DFT results

According to ωB97M-V//ωB97X-D3(BJ), the removal of C₂H₄ from gaseous SnCl₂(C₂H₄) to leave SnCl₂ (remark: not checked against measurements) has a bond dissociation energy at 0 K of 0.34 eV.